We ran r²SCAN on an O atom (of a hydroxyl; neighbours In at 2.24 Å (which has 6 O), In at 2.26 Å (6 O), In at 2.27 Å (6 O); H at 0.996 Å; 1.0 Å from the defect) at interstitial H (charge -1; as a hydroxyl; nearest metals In at 2.9 Å, In at 2.9 Å, In at 2.9 Å, In at 3.0 Å and In at 3.0 Å) in In2O3 (amorphous) (remark: not checked against measurements; a learned potential made the glass; it may ionize in a larger cell; metals trap two of the electrons, and in HSE06 such forms are almost never as stable as charge +1; includes a lasting rearrangement of the glass; without the cell's charged background, about 0.2 eV higher per unit of positive charge; with the core hole its sign may differ) and found that its O 1s BE shift (initial state only) vs. mean O BE of the defect-free film is 1.14 eV and its change in the atom's initial-state O 1s binding energy on introducing the defect is 1.34 eV.
When the insertion reaction TaBr5 + SiF2 → Ta(SiBrF2)Br4 in the gas phase is calculated with ωB97X-D3(BJ), the entropy change of the reaction at 298 K and 1 bar is -170.5 J/(mol K) and the zero-point vibrational energy contribution to the heat of reaction is 7.6 kJ/mol.